Formula, Case, Method, Remark, "Overall barrier (largest rise from any state to a later one, desorption included) [eV]"
β-PbF₂(111) surface, "ligand transfer F* + SiCl2(CH3)2 → Cl* + SiFCl(CH3)2, which hands Cl to a top Pb atom (originally bonded to 7 F), 1.35 nm^2 surface supercell", RPBE//r²SCAN+rVV10, r2SCAN+rVV10 missed its lab check on barriers; a barrierless path may exist; a lower path may exist; a more strongly bound state lies off this path, 1.00